First-principles data

Q: What does optB88-vdW//rev-vdW-DF2 give for the elementary step *SiH3N(CH3)2 → *SiH2N(CH3)2 + *H on Si-terminated C54-TiSi2(111) in the presence of 3.7 preadsorbed N(CH3)2 per nm² (in-plane cell area 1.36 nm²) (remark: the same calculation in rev-vdW-DF2 missed its lab check on clean surfaces' barriers; the layer rearranges into a higher form than its reference, and a lower one may exist; any barrier to entering the layer is left out)?
A: The E_TS − E(gas-phase reactant) is 0.09 eV.

Task: estimate the rev-vdW-DF2 result for the SiH3OC(CH3)(CHC(CH3)(O))* → acac* + SiH3* step on NiSi(010) (Ni/Si termination, axes b < a < c) (acac: acetylacetonate) (remark: this method missed its lab check).
Answer: E_TS − E(gas-phase reactant) -2.39 eV

Q: What does r2SCAN+rVV10//rev-vdW-DF2 give for the conversion of adsorbed CH3OH to adsorbed CH3O plus adsorbed hydrogen on Ru(0001) covered beforehand by 1.3 DMPD per nm² (1.59 nm² cell, dmpd: 2,4-dimethylpentadienyl) (remark: the same calculation in rev-vdW-DF2 missed its lab check on clean surfaces' barriers; any barrier to entering the layer is left out)?
A: The E_TS − E(gas-phase reactant) is -0.15 eV.

Q: What does optB88-vdW//rev-vdW-DF2 give for the reaction CH2CCH2* → CH2CCH* + H* on Co(0001) (remark: the same calculation in rev-vdW-DF2 missed its lab check; the saddle is mainly another motion than the bond's breaking)?
A: The E_TS − E(gas-phase reactant) is -1.34 eV.